First-principles data

PBEsol run on InPd (space group Pm-3m), Cr_{Pd}, 1 in 16 finished: substitution energy = 2.15 eV
r²SCAN run on copper(I) tetracyanoborate (space group P-43m), Ta_{Cu}, 1 in 4 finished: substitution energy = 1.75 eV
r²SCAN run on V2Y2O7 (space group Fd-3m), Mg_{V}, 1 in 8 finished: substitution energy = 0.53 eV
PBEsol run on Pt4MnLa2Si3 (space group P-4m2), Co_{Mn}, 1 in 4 (remark: not the ground state) finished: substitution energy = 0.05 eV
r²SCAN run on CoMoTi2 (space group P4/mmm), Ni_{Co}, 1 in 8 finished: substitution energy = -0.21 eV
SOGGA11 run on In6NP4As (space group R3), Si_{P} (site 2 of 2), 1 in 8 (remark: doubtful: it includes the strain energy of another functional's geometry) finished: substitution energy = 1.77 eV
r²SCAN run on MoNbCN (space group P-6m2), Mn_{Mo}, 1 in 8 finished: substitution energy = 1.26 eV
BEEF-vdW run on rhombohedral perovskite AlBiO3, Ag_{Al}, 1 in 8 (remark: doubtful: it includes the strain energy of another functional's geometry) finished: substitution energy = 9.22 eV